Computed values

| crystal | symmetry | system | method | calculated bandgap [eV] |
|---|---|---|---|---|
| Ga2Al2AsSb3 | P3m1 | +2% biaxial strain in the (11-20) plane | vdW-DF3-opt2 | 0.00 |